First-principles data

We ran r2SCAN+rVV10 with HSE06 band edges on Amm2 BaTiO3(010) on Fm-3m Mg2Ge(111) and found that its valence band offset Ev(BaTiO3) − Ev(Mg2Ge) is -3.48 eV and its conduction band offset Ec(BaTiO3) − Ec(Mg2Ge) is -0.390 eV.
We ran r2SCAN on the (210) surface of Zr5Te4 (space group I4/m) and found that its surface formation energy is 0.6 J/m^2.
When SiC (110) [F-43m] covered by BaZrO3 (100) is calculated with r2SCAN+rVV10, the work of interfacial separation is 2.45 J/m^2, the minimum distance across the interface d_min is 1.72 Å and the dipole-induced potential shift at the interface is -2.93 eV.
When an InSe (0001) [P6_3/mmc]/AlInAs2 (100) [zincblende (110)] stack is calculated with r2SCAN+rVV10 with HSE06 band edges, the valence band offset Ev(InSe) − Ev(AlInAs2) is -0.408 eV and the conduction band offset Ec(InSe) − Ec(AlInAs2) is -0.685 eV.
When monolayer PtS2 stacked on monolayer Mo0.75W0.25S2 is calculated with HSE06 with r2SCAN's spin-orbit shift, the calculated band gap of Mo0.75W0.25S2 is 2.06 eV and the calculated band gap of PtS2 is 2.62 eV.
We ran r2SCAN on hexagonal HfTaC2 (space group No. 194) and found that its ΔHf is -0.8 eV/atom.
We ran PBEsol on orthorhombic ScTi3V4Mo4B8C4 (space group No. 38) and found that its net magnetic moment μ is 0.0 μ_B/atom.
When monolayer TiNBr stacked on monolayer CdPSe3 is calculated with r2SCAN+rVV10 with HSE06 band edges, the conduction band offset Ec(TiNBr) − Ec(CdPSe3) is -1.48 eV.
When F-43m ZnS(110) on F-43m BeS(110) is calculated with r2SCAN+rVV10, the work of interfacial separation is 0.168 J/m^2, the minimum distance across the interface d_min is 2.23 Å and the dipole-induced potential shift at the interface is -0.304 eV.
We ran r2SCAN+rVV10 on Y2C (0001) covered by Mg (0001) and found that its work of interfacial separation is 1.70 J/m^2, its minimum distance across the interface d_min is 3.23 Å and its contact potential Vc is -0.124 eV.
We ran r2SCAN+rVV10 on Pmn21 AgCu2PS4(010) on P3121 Te(10-10) and found that its work of interfacial separation is 0.337 J/m^2, its minimum distance across the interface d_min is 2.56 Å and its dipole-induced potential shift at the interface is 0.488 eV.
We ran r2SCAN+rVV10 with HSE06 band edges on the Ag2F (01-11)/La2O2Te (103) contact (remark: this method failed a lab check: a barrier's change between two metals on one substrate) and found that its Schottky barrier height for electrons is 2.10 eV and its Schottky barrier height for holes is 0.520 eV.
When Fm-3m CaF2(110) on P3221 SiO2(10-10) is calculated with r2SCAN+rVV10 with HSE06 band edges, the valence band offset Ev(CaF2) − Ev(SiO2) is -1.92 eV and the conduction band offset Ec(CaF2) − Ec(SiO2) is -0.295 eV.
When Fm-3m CsF(100) on Fd-3m ZnRh2O4(100) is calculated with r2SCAN+rVV10 with HSE06 band edges, the valence band offset Ev(CsF) − Ev(ZnRh2O4) is -1.71 eV and the conduction band offset Ec(CsF) − Ec(ZnRh2O4) is 2.70 eV.
When I4/mmm TaNi2(001) on F-43m BAs(100) is calculated with r2SCAN+rVV10 with HSE06 band edges (remark: this method failed a lab check: a barrier's change between two metals on one substrate), the Schottky barrier height for electrons is 1.25 eV and the Schottky barrier height for holes is 0.503 eV.
We ran r2SCAN+rVV10 on ZnSe (110) covered by Hf5Ge3 (10-10) (remark: this method failed a lab check: work of separation) and found that its work of interfacial separation is 2.22 J/m^2.
When orthorhombic Mg2GeS4 (space group No. 62) is calculated with r2SCAN, the ΔHf is -1.2 eV/atom.
We ran r2SCAN+rVV10 with HSE06 band edges on the Gd2BiO2 (101)/BeS (110) contact (remark: this method failed a lab check: a barrier's change between two metals on one substrate; 4f levels left out) and found that its Schottky barrier height for electrons is 0.748 eV and its Schottky barrier height for holes is 3.33 eV.
When a Ni (001) coating on Hf-terminated orthorhombic perovskite-structured SrHfO3 (101) is calculated with r2SCAN+rVV10 with HSE06 band edges, the Schottky barrier height for electrons is 2.29 eV.
We ran r2SCAN+rVV10 with HSE06 band edges on the Ru (10-11)/ScPO4 (110) contact (remark: this method failed a lab check: a barrier's change between two metals on one substrate) and found that its Schottky barrier height for electrons is 2.21 eV and its Schottky barrier height for holes is 4.50 eV.
When a Na (110) coating on X1 oxyorthosilicate-structured La2SiO5 (−101) is calculated with r2SCAN+rVV10, the interface spacing is 2.03 Å.
When BaS (100) covered by ZnF2 (100), coincidence cell 2 is calculated with r2SCAN+rVV10, the work of interfacial separation is 0.939 J/m^2, the minimum distance across the interface d_min is 2.21 Å and the dipole-induced potential shift at the interface is 2.08 eV.
When tetragonal hafnium monosilicide (HfSi) (space group No. 141) (partner: Al(001)) is calculated with r2SCAN, the W_adh with Al(001) (DFT, r²SCAN) is 1.92 J/m^2, the wetting ratio Wad/2γ with Al(001) (r²SCAN) is 0.89 and the specific interfacial energy in contact with aluminum (001) using the r2SCAN functional is 0.73 J/m^2.
When ScHf3N4 (space group Pm-3m) is calculated with r2SCAN, the V/N is 11 Å³ per atom.